DFT results

Within DD-r2SCAN, magnesium at the hafnium position neighboring lanthanum at the hafnium position in HfO2 (hafnium oxide) (Pca21, no. 29) (most stable configuration of each charge state) (remark: the supercell may bias an open shell's anisotropy; not checked against measurements) is found to have a lowest principal value of the force dipole tensor at defect charge q = 0 (positive when it dilates the crystal) of 5.6 eV, a second-largest principal component of the elastic dipole tensor for charge state 0 (positive if the defect expands the lattice) of 22.2 eV and a largest principal value of the elastic dipole tensor in charge state 0 (positive for lattice expansion) of 29.8 eV.